DFT results

r2SCAN gives tetragonal AlCoIrTa (P4mm) a unit-cell parameter a of 2.851 angstrom and a lattice parameter c of 6.715 angstrom.
MACE-MPA-0 (machine-learned potential) predicts that trigonal AlO6RuSr (P312) has a bulk elastic modulus of 85 GPa.
r2SCAN gives the (11-20) surface of LaSF (P-6m2) (4.1 Å film) a γ_surf of 0.60 J/m^2.
LDA+U+SOC predicts that a (001) film of SrMgZn (about 8 Å thick (on the ordered crystal's own axes), with Eu for the outermost Sr) has a WF of 2.56 eV.
HSE06+D3(BJ) gives tetragonal RuS (P4/nmm) a calculated electronic band gap of 0.00 eV.
PET-OMat-S+D3(BJ) (machine-learned potential) predicts that orthorhombic Al3Co3Li3NbTa2 (Imm2) has a shear modulus (VRH average) of 103.0 GPa, a VRH Young's modulus of 254.2 GPa, a frequency of the highest optical mode at Γ in the computed cell of 520.8 cm⁻¹, an excess enthalpy over a mechanical mixture of F-43m LiTaCoAl and F-43m LiNbCoAl of -0.398 meV per atom, a Poisson's ratio (Voigt–Reuss–Hill average) of 0.234 and a polycrystalline longitudinal elastic wave velocity v_l of 6.091 km s⁻¹.
PBEsol predicts that monoclinic Au4Pt4Ti (Cm) has a volume per atom of 15.8 Å³ per atom.
revTPSS predicts that Cu4NiAgAl6 (I4/mmm) (remark: doubtful: it includes the strain energy of another functional's geometry) has an excess enthalpy over a mechanical mixture of P4/mmm Cu2NiAl3 and P4/mmm Cu2AgAl3 of 33.46 meV per atom.
PET-MAD-S 1.6 (machine-learned potential) predicts that monoclinic Li2Na2Nb3TaTe8 (Cm) has a shear modulus (VRH average) of 32.18 GPa, a VRH Young's modulus of 79.40 GPa, a frequency of the highest optical mode at Γ in the computed cell of 261.9 cm⁻¹, an excess enthalpy over a mechanical mixture of P-3m1 NaLiNb2Te4 and P-3m1 NaLiTa2Te4 of 0.889 meV per atom, a Poisson's ratio (Voigt–Reuss–Hill average) of 0.234 and a polycrystalline longitudinal elastic wave velocity v_l of 3.742 km s⁻¹.
PBEsol gives a (010) slab of orthorhombic Bi2O3 (Pbcn) (5.2 Å film) a calculated smallest valence-to-conduction band gap at the same k-point of 2.861 eV. Measurements on bulk Bi2O3 (β, tetragonal, P-421c) find a band gap of 2.58 eV.
PBEsol gives ZnNa2SiSe4 (Fmm2) a volume per atom of 25.9 Å³ per atom.
r2SCAN+D3(BJ) predicts that a 2D form of monoclinic ordered W0.4Mo0.6Se2 (Cm) (2 layers) has a hole effective mass (harmonic mean over directions) of 1.282 m₀.